DFT results

[r²SCAN on HSE06 geometries] monoclinic zirconia (P21/c, No. 14), O vacancy adjacent to a Si substitutional on Zr, charge +1, spin 1/2, on the O site with 3 Zr at a mean 2.09 Å, about C1 symmetry, nucleus: Zr with 6 O at 2.04 to 2.35 Å, 3.82 Å from the atom with the most spin (remark: hardly checked against measurements for such a metal; this charge is never the stable one; much of the isotropic part may be the PAW potential's error; the isotropic part is numerically unsure by about 3 MHz; the orbital term is left out, and may be large; the isotropic part lacks core polarization; in a test radical the isotropic part was over 25% off the all-electron value): isotropic hyperfine parameter a for zirconium-91 = -117 MHz
[PBEsol ΔSCF on HSE06 geometries] amorphous SiO2 film on amorphous InGaZnO4, Si atom (bonded to 4 O at 1.57 to 1.77 Å; 2.8 Å from the defect's centre; 4.6 Å into the amorphous SiO2 from the interface) at an O vacancy (charge +2; 3.2 Å into the amorphous SiO2 from the interface) in a stack (remark: atoms' shifts narrowly missed their lab check; one small model of the interface; includes a wider rearrangement of the stack; atoms move off their sites; the frozen core made Si's shifts 12% too large in test molecules): final-state term of ΔE_B(Si 2p) relative to the same atom in the defect-free model = -0.08 eV
[ωB97M-V/C-PCM//B3LYP-D4] H3PO4-mediated Si–Ge bond hydrolysis in Si(OH)3–GeH3 (SiGe cluster model) in water, 3 further explicit waters, etchant at 1 mol/L, associative path (remark: this method missed its lab check): free energy of the product complex with respect to the isolated reactants at 25 °C = -60.0 kJ mol⁻¹
[PBEsol ΔSCF on r²SCAN geometries] rhombohedral LaAlO3 (R-3c), Mg on Al's site next to interstitial H, charge -2, atom: Al with 6 O at 1.83 to 1.93 Å, 2.8 Å from the defect (remark: such values missed their lab check, which had only other elements): Al 2p core-level shift relative to the perfect crystal = -0.35 eV
[r²SCAN+rVV10] bare β-Si3N4(10-10), surface Si atom (bonded to 3 N; 0.1 Å below the adsorbate-free surface's top heavy atom; one of 2 alike) beside intact adsorbed CO, coverage 0.76 per nm² (remark: a bond of the surface opens): minimum bond distance r_min(Si–N) = 1.63 Å, longest Si-N bond distance = 1.68 Å
[ωB97M-V/SMD//B3LYP-D4] Nb-O bond breaking by HF2⁻(aq) in Nb2O5 modeled as a NbO(OH)2-ONbO(OH)2 cluster, 3 further explicit waters, etchant at 1 mol/L, a path on which the metal first binds the new group (remark: this method missed its lab check; no saddle was found, so a constrained structure stands in for it; includes the metal's uptake of water; the metal may hold too few waters; forms with a further bridge, which can be much lower, were left out): electronic energy change from the separated reactants to transition state 3 (Nb-O bond dissociation) = -134.3 kJ mol⁻¹
[HSE06-D3(BJ)//r²SCAN+rVV10] α-cristobalite SiO2(101) with a single-silanol density of 4.9 nm⁻², reaction O-Zr(NMe2)2(OH)* + H2O → O-Zr(NMe2)(OH)2* + HNMe2 (co-reactant's ligand exchange; following O-H* + Zr(NMe2)4 → O-Zr(NMe2)3* + HNMe2 and then O-Zr(NMe2)3* + H2O → O-Zr(NMe2)2(OH)* + HNMe2; the grafted Zr is bonded to one O and one OH of the surface), 1.63 nm² cell: calculated thin-slab band gap with surface states for the starting surface = 4.97 eV, energy of the slab's highest occupied state with respect to vacuum prior to reaction = -5.99 eV, energy of the slab's lowest unoccupied state relative to the vacuum level before reaction = -1.02 eV, calculated electronic gap of the thin slab model with its surface states in the TS structure = 5.04 eV, calculated HOMO–LUMO gap of the thin slab after reaction (including surface states, any gaseous by-product removed) = 5.08 eV, energy of the slab's highest occupied state with respect to vacuum after reaction and desorption of any gaseous byproduct = -6.24 eV
[HSE06] germanium, substitutional Ag, at the measured lattice, charge -2, spin 1/2, about Cs symmetry, nucleus: Ag with 4 Ge at 2.43 to 2.48 Å, part of the defect, 2.48 Å from the atom with the most spin (remark: transition-metal guests' couplings missed their lab check; probably depends on the cell's size; sensitive to the k-mesh; rough, as it's sensitive to the k-mesh; the orbital term is left out, and may be large): a_iso(¹⁰⁷Ag) = 13.2 MHz, silver-107 anisotropic hyperfine interaction parameter b (with A∥ = a + 2b) = -13.9 MHz